First-principles data

compound & space group & case & functional & remark & average distance from each atom to its closest neighbor [Å] & geometric slab thickness excluding atomic radii [Å] & minimum distance between any two atoms [Å] \\
\hline
Ni2P2O7 & C2/m & (110) surface, 9.9 Å film & DFT-HSE06 & not the ground state & 1.614 & 9.011 & 1.512 \\